Calculated properties

Formula, System, Functional, Remark, Ground-state Bader charge of Ir [e], "Final-state partial charge on Ir from Bader analysis, including the charge of the core hole [e]"
"Ir(111), with a quarter layer of O in fcc hollows (2×2)", "surface Ir atom (bonded to 9 Ir, and to C of the adsorbate; 1.1 Å below the adsorbate-free surface's top heavy atom) beside intact adsorbed acetylacetone (enol), coverage 0.98 per nm²", r²SCAN on r²SCAN+rVV10 geometries, a bond of the surface opens, 0.06, -0.11